Calculated properties

| Formula | Space group | Case | Theory | Remark | Result |
|---|---|---|---|---|---|
| Zn2Si2PSb3 | C2 | - | PBEsol0+SOC | - | theoretical direct gap Eg,dir 1.754 eV; Hill shear modulus 40.79 GPa; Hill-averaged Young's modulus 102.3 GPa; ν_VRH 0.254; longitudinal wave velocity of the polycrystalline aggregate 4.993 km/s; polycrystalline shear wave velocity 2.869 km/s |
| PdSiS3 | C2/m | uniaxial [010] strain of -2.25%, laterally clamped | r2SCAN+rVV10 | without LO-TO splitting | highest optical phonon frequency at Γ 583 cm-1 |
| KNaBa2Br6 | R3 | (0001) plane strained biaxially by +1.5%, remaining dimensions unchanged | G0W0+BSE | - | refractive index at λ = 589 nm from the Bethe–Salpeter equation 1.727 |
| HgMg3TeSe3 | Amm2 | - | DFT-PBEsol | - | incompressibility 45 GPa |